{"compound": "Ga5NSb4", "space_group": "Cm", "method": "mBEEF", "electronic density of states near the Fermi level (within about 0.2 eV) [states/eV per atom]": 0.079}
{"compound": "HgPbSe₃Sn", "space_group": "P3m1", "method": "LDA", "electronic density of states near the Fermi level (within about 0.2 eV) [states/eV per atom]": 0.148}
{"compound": "AlAuV", "space_group": "P6₃/mmc", "method": "r²SCAN+SOC", "remark": "not the ground state", "electronic density of states near the Fermi level (within about 0.2 eV) [states/eV per atom]": 0.414, "largest on-site spin moment [μB]": 2.297, "highest atom-resolved orbital moment mL in absolute value [μB]": 0.023}
{"compound": "C₃GeSi₄", "space_group": "P4̄3m", "system": "(001) in-plane biaxial strain of -1.5%", "method": "r2SCAN", "remark": "doubtful: the k-mesh, or the interpolation on it, may be too coarse", "electronic density of states near the Fermi level (within about 0.2 eV) [states/eV per atom]": 0.117}
{"compound": "AlNbV", "space_group": "Imma", "method": "LDA", "electronic density of states near the Fermi level (within about 0.2 eV) [states/eV per atom]": 0.947}
{"compound": "Ti2Ag", "space_group": "I4/mmm", "system": "-1% uniaxial strain along [100]", "method": "PBEsol", "electronic density of states near the Fermi level (within about 0.2 eV) [states/eV per atom]": 0.771, "avg. Fermi velocity vF [10⁵ m/s]": 3.133, "strain-induced change in total energy [meV/atom]": 0.610, "σ (uniaxial, tension positive) [GPa]": -0.941}
{"compound": "Au₂CuTa", "space_group": "P4mm", "method": "MS2", "electronic density of states near the Fermi level (within about 0.2 eV) [states/eV per atom]": 0.628}
{"compound": "CuZn₂", "space_group": "P4/nmm", "system": "(001) in-plane biaxial strain of -1.2%", "method": "PBEsol", "electronic density of states near the Fermi level (within about 0.2 eV) [states/eV per atom]": 0.219}
{"compound": "CuAg", "space_group": "Pmmn", "system": "on the lattice of AuAg", "method": "r²SCAN+SOC", "electronic density of states near the Fermi level (within about 0.2 eV) [states/eV per atom]": 0.284, "avg. Fermi velocity vF [10⁵ m/s]": 10.91}
{"compound": "PSc₄Se₃", "space_group": "Pm3̄m", "system": "(111) in-plane biaxial strain of +1%", "method": "HSE06", "remark": "doubtful", "electronic density of states near the Fermi level (within about 0.2 eV) [states/eV per atom]": 0.471}
{"compound": "Ag₂AuIn₂Sb", "space_group": "R3̄m", "method": "optB88-vdW", "electronic density of states near the Fermi level (within about 0.2 eV) [states/eV per atom]": 0.354}
{"compound": "In₂SiZr₃", "space_group": "P4/mmm", "method": "HSE06", "electronic density of states near the Fermi level (within about 0.2 eV) [states/eV per atom]": 0.464}
{"compound": "As₄CaCd₅", "space_group": "P3̄m1", "system": "keeping the CaMg₅As₄ lattice", "method": "LDA", "electronic density of states near the Fermi level (within about 0.2 eV) [states/eV per atom]": 0.159}
{"compound": "OTi₃", "space_group": "R3̄c", "method": "PBEsol", "electronic density of states near the Fermi level (within about 0.2 eV) [states/eV per atom]": 0.560}
{"compound": "Y2AgAuTe", "space_group": "P-6m2", "system": "at 6 GPa", "method": "HSE06", "electronic density of states near the Fermi level (within about 0.2 eV) [states/eV per atom]": 0.776}
{"compound": "Al₂W", "space_group": "Cmcm", "system": "P = 1.5 GPa", "method": "HSE06", "electronic density of states near the Fermi level (within about 0.2 eV) [states/eV per atom]": 0.165}